Ge4 Ir1 in P3₁21, Pt atom occupying an Ir lattice site (Pt(Ir)), 1 out of 6; BLYP (remark: doubtful: it includes the strain energy of another functional's geometry); substitution energy 0.0 eV
NbPd5Al in P4/mmm, Cu substituting for Pd (11-fold site), 1 in 20; PBEsol; substitution energy 1.4 eV
Ca2YPt9 in C2/m, Sr substituting for Ca, 1 in 6; PET-OMat-S (machine-learned potential); substitution energy 0.4 eV
Mo1 Te8 Ti1 W2 in Pmm2, Bi atom occupying a Ti lattice site (Bi(Ti)), 1 out of 4; rVV10; substitution energy 3.0 eV